With r2SCAN+SOC, we obtain for a substitutional As impurity at the Si site in Rh4BaSi4 (I4/m) (site fraction 1/12) (remark: doubtful: it includes the strain energy of another functional's geometry) an energy of substitution of 0.6 eV.